Within r2SCAN+rVV10, a neutral Se vacancy in RbTaMoSe2S2 (Pmm2) is found to have a ΔM_tot per vacancy of 0.00 μB.

The (010) surface of CuTa₂O₆ (copper tantalum oxide) (Immm, No. 71) was studied in r2SCAN+U, where its surface energy equals 0.76 J/m2.